[r2SCAN on an unrelaxed geometry taken from a crystal] gaseous V(C5H5)2F, from the P2/c structure with 4 formula units per primitive unit cell: energy of the S = 0 state relative to the S = 1 state = 70 kJ/mol